gas-phase dissociative electron attachment e⁻ + AlMe(PH3) → Al(PH3)⁻ + CH3
functional: r2SCAN-D4//ωB97X-D3(BJ)
remark: not checked against measurements
thermochemical threshold at 0 K: 1.81 eV